Computed values

With r2SCAN, we obtain for orthorhombic Ce2Co3Si5 in Ibam, orthorhombic a d ln μ/d ln V of the magnetic moment μ of 6.97 and a bulk modulus −V(∂P/∂V) of 144 GPa.
With r2SCAN, we obtain for trigonal Ti3CrC2As2 in P3m1, trigonal a d ln μ/d ln V of the magnetic moment μ of 2.33 and a bulk modulus −V(∂P/∂V) of 166 GPa.
Calculations on Co4MnSe8 in F-43m with r2SCAN yield a d ln μ/d ln V of the magnetic moment μ of 0.78 and a bulk modulus −V(∂P/∂V) of 67.4 GPa.
Calculations on tetragonal Cr2Pd9Au in P4/mmm, tetragonal with r2SCAN yield a d ln μ/d ln V of the magnetic moment μ of 0.63 and a bulk modulus −V(∂P/∂V) of 171 GPa.
Calculations on tetragonal FeRhCu in P4/nmm, tetragonal with r2SCAN yield a d ln μ/d ln V of the magnetic moment μ of 0.42 and a bulk modulus −V(∂P/∂V) of 192 GPa.
Calculations on La2Ir3PtAs4 in P-4m2 with r2SCAN yield a d ln μ/d ln V of the magnetic moment μ of 2.06 and a bulk modulus −V(∂P/∂V) of 154 GPa.
Calculations on tetragonal ScVSn in P4/nmm, tetragonal with r2SCAN yield a d ln μ/d ln V of the magnetic moment μ of 1.53 and a bulk modulus −V(∂P/∂V) of 81.5 GPa.
With r2SCAN, we obtain for CeS2 in P21/c a d ln μ/d ln V of the magnetic moment μ of 0.12 and a bulk modulus −V(∂P/∂V) of 71.1 GPa.
Calculations on orthorhombic YZrCo8B2 in Cmmm, orthorhombic with r2SCAN yield a d ln μ/d ln V of the magnetic moment μ of 1.12 and a bulk modulus −V(∂P/∂V) of 178 GPa.
With r2SCAN, we obtain for orthorhombic MnFe5 in Amm2, orthorhombic a d ln μ/d ln V of the magnetic moment μ of 0.46 and a bulk modulus −V(∂P/∂V) of 146 GPa.
Calculations on Ba3YIr2O9 in P63/mmc with r2SCAN yield a d ln μ/d ln V of the magnetic moment μ of 1.55 and a bulk modulus −V(∂P/∂V) of 133 GPa.
With r2SCAN, we obtain for orthorhombic La2AlSn in Amm2, orthorhombic a d ln μ/d ln V of the magnetic moment μ of -0.04 and a bulk modulus −V(∂P/∂V) of 55.0 GPa.
With r2SCAN, we obtain for tetragonal CrFe4Rh5 in P4/mmm, tetragonal a d ln μ/d ln V of the magnetic moment μ of 0.39 and a bulk modulus −V(∂P/∂V) of 206 GPa.
Calculations on tetragonal Ti4CoNi in P4/mmm, tetragonal with r2SCAN yield a d ln μ/d ln V of the magnetic moment μ of 2.38 and a bulk modulus −V(∂P/∂V) of 146 GPa.
Calculations on rhombohedral BaRh in R-3m, rhombohedral with r2SCAN+rVV10 yield a d ln μ/d ln V of the magnetic moment μ of -0.28 and a bulk modulus −V(∂P/∂V) of 16.4 GPa.
Calculations on tetragonal MnAg2Au5 in I4/mmm, tetragonal with r2SCAN yield a d ln μ/d ln V of the magnetic moment μ of 0.24 and a bulk modulus −V(∂P/∂V) of 133 GPa.